With SevenNet-0 (machine-learned potential), we obtain for substitutional Si on the Bi site in Na₃Bi in P3̄c1 (sublattice concentration 1/6) a substitution energy of 2.00 eV.

With LDA, we obtain for Pb substituting for In in Pd4In3 in R-3 (1 in 12) (remark: doubtful: it includes the strain energy of another functional's geometry) a substitution energy of 0.90 eV.

With HSE06, we obtain for substitutional Zr on the Cu site in chalcopyrite CuBSe₂ (sublattice concentration 1/8) (remark: doubtful: the moment doesn't fit the electron count, so bands are partly filled on this k-mesh) a calculated widest gap near the Fermi level of 1.239 eV, a calculated gap between filled and empty levels of 0.000 eV, a net spin moment of the cell of 1.25 μB and a largest spin moment on one atom of 0.742 μB.

Calculations on a neutral Ag-on-Se antisite in Ag3AsSe4 in P-43m (32-atom cell) with r2SCAN yield a density of states within about 0.4 eV of the Fermi level of 0.301 states/eV per atom.

Calculations on MgLaCu₂Al (100) in I4̄m2 (8.3 Å thick film) with HSEsol (remark: doubtful) yield a density of states within about 0.2 eV of the Fermi level of 0.646 states/eV per atom.

Calculations on Sc₂SbSe (001) in Pmmn (6.9 Å thick film) with r2SCAN yield a surface energy of 1.01 J/m².

Calculations on Ba substituting for Sc (8-fold site) in Sc5Si3 in P63/mcm (1 in 20) with MS-B86bl (remark: doubtful: it includes the strain energy of another functional's geometry) yield a substitution energy of 3.23 eV.

Calculations on ordered Cd₀.₅Zn₀.₅SiAs₂ in I4̄ with vdW-DF3-opt2 yield a hole mass (harmonic mean over directions) of 0.116 m_e.

Calculations on ordered Mg₀.₅Zn₀.₅La (110) in P4/mmm (8.0 Å thick film) with HSE06 (remark: doubtful) yield a density of states within about 0.2 eV of the Fermi level of 0.738 states/eV per atom.

With rMS-RPBEl, we obtain for Hg₂ZnS₃ (100) in Cmc2₁ (6.0 Å thick film) an ionization potential of 5.75 eV.

With HSE06, we obtain for CaHf₃N₄ in P6₃/mmc a density of states within about 0.4 eV of the Fermi level of 0.204 states/eV per atom.

Calculations on MgZn₂S₂Te (100) in Imm2 (10.0 Å thick film) with HISS yield an electron affinity of 3.04 eV.